DFT results

At the DFT-PBEsol level, TiSi₃C₄ (Pm) (at a pressure of 3 GPa) shows an a-axis length of 5.376 Å, a lattice parameter b of 2.764 Å, a unit cell dimension c of 5.867 Å, a ρ_calc of 3.496 g cm⁻³, a ⟨d_NN⟩ of 1.768 Å and an average distance from the Ti site to its 4 nearest neighbors of 2.107 Å.

When unstrained AlAs (zincblende, F-43m) is measured, the smallest direct gap is 3.02 eV (300 K). At the DFT-r2SCAN level, WZ aluminum arsenide (ε_biax = +1.2% in the (101̄0) plane) shows a calculated minimum direct energy gap of 2.229 eV.

At the DFT-r2SCAN level, NaYAsBr (R3m) (ε_biax = +2% in the (0001) plane) shows a cell volume per atom of 28.1 Å³/atom.

At the DFT (LDA) level, a sheet of MoReTe4 shows a calculated band gap of 0.00 eV.

At the DFT-r2SCAN level, Ta3WMo2 (Amm2) (-2.25% uniaxial strain along [010], other dimensions held) shows a DOS within ~0.2 eV of E_F of 0.678 states/eV per atom, an energy relative to the unstrained structure of 9.574 meV per atom and a σ (uniaxial, tension positive) of -7.970 GPa.

According to PET-OMat-S (machine-learned potential), CoNiGeSi (P2₁) has a cell volume per atom of 11.9 Å³/atom.

According to GW (G0W0 from PBE), Mg2CdZnO4 (P3m1) (+6.75% shear strain between [1-100] and [0001]) has a calculated band gap of 2.05 eV.

According to DFT-PBE, a sheet of GaTe has a directional harmonic mean hole mass ⟨1/m_h*⟩⁻¹ of 0.337 m_e.

At the MACE-MPA-0 (machine-learned potential) level, Pd₂Ni₅ (Immm) shows a formation energy per atom of 0.04 eV per atom.

At the revPBE level, BaAg2SnS4 (I222) (+2.25% shear strain between [100] and [010]) shows an average electron effective mass of 0.35 m_e.

According to GLLB-SC, Ge4S2SeTe (Pm) (+2% biaxial strain in the (001) plane) has a directional harmonic mean hole mass ⟨1/m_h*⟩⁻¹ of 0.460 m_e.

At the PET-OMat-S (machine-learned potential) level, Mg₆SiSnGe (Imm2) (ε_biax = +0.8% in the (010) plane) shows a cell volume per atom of 23.5 Å³/atom.